Simulation summary

Q: What does SevenNet-0 (machine-learned potential) give for Ge2H6O2S (Cmcm) (remark: doubtful: it includes the strain energy of another functional's geometry)?
A: The E_f is -0.16 eV atom⁻¹.